HSE06 predicts that CaY2SnO6 (R3, #146) (+4.5% biaxial strain in the (10-10) plane, other dimensions held) has a calculated smallest direct gap of 4.868 eV, a ΔE vs. the undeformed cell of 48.35 meV atom⁻¹ and a half-trace of the in-plane stress tensor (compression negative) of 11.29 GPa.
HISS+SOC predicts that Zn2SnSiBiAs3 (P1) has a calculated smallest direct gap of 0.790 eV and a directional harmonic mean hole mass ⟨1/mh*⟩⁻¹ of 0.139 mₑ.
HSE06 gives Rb3CuI2 (Immm) (+1.5% biaxial strain in the (001) plane, other dimensions held) a calculated smallest direct gap of 2.726 eV, a ΔE vs. the undeformed cell of 1.365 meV atom⁻¹ and a half-trace of the in-plane stress tensor (compression negative) of 0.278 GPa.
HISS gives TaNbAs2O10 (Amm2, #38) a calculated smallest direct gap of 5.902 eV, a directional harmonic mean hole mass ⟨1/mh*⟩⁻¹ of 2.712 mₑ, a Hill-averaged shear modulus GH of 42.56 GPa, an isotropic Young's modulus in the Voigt–Reuss–Hill (VRH) scheme of 114.1 GPa, a ν_VRH of 0.341 and a polycrystalline P-wave velocity of 6.079 km s⁻¹.